{"formula": "hydroxylated hexagonal-phase La₂O₃ (0001) (OH coverage = 10.0 nm⁻²)", "case": "reaction O-H* + O-AlCl2* → (O)2AlCl* + HCl (later ligand exchange; following O-H* + AlCl3 → O-AlCl2* + HCl; the grafted Al is bonded to one O and one OH of the surface), 1.20 nm² cell", "xc": "rev-vdW-DF2//r2SCAN+rVV10", "remark": "not checked against measurements; the initial surface has a lower form", "reaction energy with products at infinite separation [eV]": 1.43}
{"formula": "the reaction cyclo[C(CH2CH3)(O)CHCHCHCH]* → (EtCp)* + O* on Ir(100)", "xc": "r2SCAN+rVV10//rev-vdW-DF2", "remark": "not checked against measurements", "reaction energy for separately adsorbed reactants and products [eV]": -0.68}